Calculated properties

formula, symmetry, case, functional, remark, result
rutile GeO2, P42/mnm, "As on Ge's site next to As on Ge's site, charge 0, atom: As with 6 O at 1.77 to 1.89 Å, part of the defect", PBEsol ΔSCF on r²SCAN geometries, "such values missed their lab check; less sure, as charge may have moved towards the hole", As 3d core-level shift with respect to As_Ge in the +1 charge state -0.85 eV
an O vacancy with added H near the interface of amorphous Al2O3 on amorphous SiO2, -, 1.2 Å into the amorphous Al2O3 from interface 2, HISS, one site in one model; not checked against measurements, "E_b(H) at constant q = +1 (vs. free H atom, E_b > 0 means bound) 4.17 eV; E_b(H) at constant q = 0 (vs. free H atom, E_b > 0 means bound) 1.41 eV; E_b(H) at constant q = -1 (vs. free H atom, E_b > 0 means bound) 3.29 eV; binding energy with respect to atomic H (positive = exothermic binding) at E_F = E_C of amorphous Al2O3 3.02 eV"
"Br-substituted γ-InSe (R3m, 3.12% Br on the Se site, 5.3×10²⁰ cm⁻³)", -, "bulk layered crystal, periodic array of neutral dopants, site beside 3 In (in its layer's upper half, along z), at the undoped r2SCAN+rVV10 lattice, site symmetry 3m, no spin-orbit coupling", TASK on r²SCAN+rVV10 geometries, "the same calculation in HSE06 missed its lab check; another form is close in energy, and other methods may prefer it", rigid-band optical mass m*_opt along c of the undoped crystal at matched electron density 0.389 mₑ; in-plane (⊥ c) electron optical mass for the rigid-band host at equal carrier concentration 0.402 mₑ
amorphous oxide with a metal composition of In:Ga:Zn = 2:3:1, -, "In atom (bonded to 5 O; 2.28 Å from the defect) at an O vacancy (charge 0; the missing O was bonded to 2 In, 1 Ga and 1 Zn; nearest metals Zn at 1.4 Å, In at 1.8 Å, In at 2.3 Å, Ga at 2.7 Å and Ga at 3.8 Å)", r²SCAN, "such values missed their lab check, which had only other elements; a learned potential made the glass", nuclear quadrupole interaction constant C_Q(¹¹⁵In) 208 MHz; electric field gradient asymmetry parameter 0.77
"interfacial Cr in the Mo(110)/Ta-TaN(0001) coincidence interface (Ta-terminated TaN, WC structure type)", -, "one solute atom per 1.05 nm², matched at 15:14 surface cells, rotated by 0.4°, TaN strained by 1.4% and -0.7%", r²SCAN, "this method missed its lab check; an idealized interface, with no sites tried inside the TaN; the host has moments that may be an artifact", "change in ideal work of separation per segregant atom, Rice-Wang thermodynamic model, segregant on the TaN fracture surface (negative if embrittling) -0.33 eV; ΔW_sep (solute on the TaN fracture surface) -0.05 J m-2"
tetragonal TiAl3, "I4/mmm, tetragonal", "O(i)-V(Al) associate, vacancy on the 2b Al site, in a hole beside the vacant site, D022 structure", RPBE, not checked against measurements, ΔE_f relative to the most stable O site (Al-rich limit set by E_f = 0 for a native defect) 1.71 eV; ΔE_f relative to the most stable O site (Ti-rich limit set by E_f = 0 for a native defect) 0.56 eV; ΔE_f relative to the most stable O site (midpoint chemical potentials) 0.86 eV
amorphous HfO2 (6.7 F nm⁻²), -, "etch step *HfF4 + HF(g) → *HfF4-F + H (on 1 O), where F is shared with Hf (HF splitting its H-F bond), at a site where one Hf atom starts bonded to O at 1.96, O at 2.03, O at 2.03, F at 2.16, F at 2.18, F at 2.25, F at 2.43 Å, 1.19 nm² cell", r²SCAN+rVV10, "one patch of a glass that a learned potential made; one site of one small amorphous model; the saddle covers only a later part of the step; the surface is metastable, as it has a lower form", ZPE(TS) − ZPE(adsorbed state) 0.05 eV; zero-point contribution to the energy of the transition state above the separated reactants 0.11 eV
chlorine substituting for oxygen in amorphous In2O3, -, mean over sites, r²SCAN + transition-state theory, a learned potential made the glass; not checked against measurements; a lower hop is often missed; one hop doesn't show how mobile it is, "log₁₀(k/s⁻¹) for the lowest-barrier Cl hop to another site, q = +1, 100 °C -0.8; log₁₀(k/s⁻¹) for the lowest-barrier Cl hop to another site, q = +1, 250 °C 3.3; log₁₀(k/s⁻¹) for the lowest-barrier Cl hop to another site, q = +1, 400 °C 5.5"